With r²SCAN, we obtain for Cr1 Rh1 (Pmma, #51) (at 6 GPa) a lattice parameter a of 4.130 Å, a b of 2.622 Å, a c-axis lattice parameter of 4.547 Å, a mass per unit volume of 10.45 g cm⁻³, a mean distance to the closest neighbouring atom of 2.537 Å and a minimum distance from Cr to its nearest neighbors of 2.531 Å.
With r²SCAN, we obtain for BaSr2S3 (Immm) a lattice parameter a of 4.355 Å, a b of 6.194 Å, a c-axis lattice parameter of 13.11 Å, a mass per unit volume of 3.838 g cm⁻³ and a mean distance to the closest neighbouring atom of 3.035 Å.
With HSE, we obtain for NbVO5 (P4/nmm) (at 6 GPa) a lattice parameter a of 6.667 Å, a c-axis lattice parameter of 3.985 Å, a mass per unit volume of 4.196 g cm⁻³, a mean distance to the closest neighbouring atom of 1.705 Å, a minimum distance from Nb to its nearest neighbors of 1.758 Å and a longest Nb bond length in the first coordination shell of 1.969 Å.
With rVV10, we obtain for Tl2Ga2S3Te (P3m1) (at 1 GPa) a lattice parameter a of 3.965 Å, a c-axis lattice parameter of 16.00 Å, a mass per unit volume of 5.886 g cm⁻³ and a mean distance to the closest neighbouring atom of 2.595 Å.
With r²SCAN, we obtain for MgSiO3 (R32) a lattice parameter a of 4.836 Å, a c-axis lattice parameter of 12.78 Å, a mass per unit volume of 3.864 g cm⁻³, a mean distance to the closest neighbouring atom of 1.836 Å, a minimum distance from Mg to its nearest neighbors of 1.934 Å and a longest Mg bond length in the first coordination shell of 2.162 Å. When MgSiO3 (enstatite, Pbca) is measured, the density is 3.21 g/cm³ (theoretical density).
Calculations on ordered AlP0.8As0.2 (I-4m2, #119) (at 3 GPa) with r²SCAN yield a lattice parameter a of 3.859 Å, a c-axis lattice parameter of 27.24 Å, a mass per unit volume of 2.732 g cm⁻³, a mean distance to the closest neighbouring atom of 2.356 Å, a minimum distance from Al to its nearest neighbors of 2.350 Å and a longest Al bond length in the first coordination shell of 2.406 Å.
Calculations on gallium(III) nitride (GaN) (R3m, #160) (-1.6% biaxial strain in the (0001) plane) with r²SCAN yield a lattice parameter a of 3.130 Å, a c-axis lattice parameter of 39.21 Å, a mass per unit volume of 6.268 g cm⁻³, a mean distance to the closest neighbouring atom of 1.927 Å, a minimum distance from Ga to its nearest neighbors of 1.927 Å and a longest Ga bond length in the first coordination shell of 1.945 Å. Experimentally, unstrained GaN (wurtzite, P63mc) has a density of 6.095 g/cm³ (300 K).
With r²SCAN, we obtain for As1 In3 P1 Sb1 (Imm2, #44) a lattice parameter a of 4.381 Å, a b of 4.381 Å, a c-axis lattice parameter of 18.53 Å, a mass per unit volume of 5.342 g cm⁻³ and a mean distance to the closest neighbouring atom of 2.651 Å.
With r²SCAN, we obtain for Al1 B1 P2 (P3m1, #156) (at 1.5 GPa) a lattice parameter a of 3.491 Å, a c-axis lattice parameter of 5.969 Å, a mass per unit volume of 2.630 g cm⁻³, a mean distance to the closest neighbouring atom of 2.080 Å, a minimum distance from Al to its nearest neighbors of 2.252 Å and a longest Al bond length in the first coordination shell of 2.363 Å.
Calculations on In3 N7 Sc4 (R-3m, #166) with r²SCAN yield a lattice parameter a of 3.233 Å, a c-axis lattice parameter of 55.22 Å, a mass per unit volume of 6.201 g cm⁻³ and a mean distance to the closest neighbouring atom of 2.276 Å.
Calculations on Nb1 W1 Zr1 (Imma, #74) with r²SCAN yield a lattice parameter a of 5.404 Å, a b of 5.539 Å, a c-axis lattice parameter of 7.731 Å, a mass per unit volume of 10.56 g cm⁻³, a mean distance to the closest neighbouring atom of 2.873 Å and an average nearest-neighbor distance around Nb (CN = 6) of 2.746 Å.
Calculations on Au1 Sr4 Zn1 (P4/mmm, #123) with r²SCAN yield a lattice parameter a of 5.460 Å, a c-axis lattice parameter of 7.682 Å, a mass per unit volume of 4.444 g cm⁻³, a mean distance to the closest neighbouring atom of 3.334 Å and an average nearest-neighbor distance around Sr (CN = 4) of 3.338 Å.
With HSE, we obtain for Ag1 Ga1 Hg2 S4 (I-42m, #121) a lattice parameter a of 5.851 Å, a c-axis lattice parameter of 11.14 Å, a mass per unit volume of 6.157 g cm⁻³, a mean distance to the closest neighbouring atom of 2.397 Å, a minimum distance from Hg to its nearest neighbors of 2.559 Å and a longest Hg bond length in the first coordination shell of 2.559 Å.
Calculations on Fr2 H4 Mg1 (I4/mmm, #139) with r²SCAN yield a lattice parameter a of 4.349 Å, a c-axis lattice parameter of 15.23 Å, a mass per unit volume of 5.470 g cm⁻³ and a mean distance to the closest neighbouring atom of 2.329 Å.
With r²SCAN, we obtain for ordered CdSe0.5Te0.5 (P-4m2, #115) a lattice parameter a of 4.494 Å, a c-axis lattice parameter of 6.327 Å, a mass per unit volume of 5.605 g cm⁻³, a mean distance to the closest neighbouring atom of 2.717 Å and an average nearest-neighbor distance around Cd (CN = 4) of 2.750 Å.
Calculations on NbCuSe2 (P63mc) with r²SCAN yield a lattice parameter a of 3.553 Å, a c-axis lattice parameter of 13.79 Å, a mass per unit volume of 6.923 g cm⁻³ and a mean distance to the closest neighbouring atom of 2.415 Å.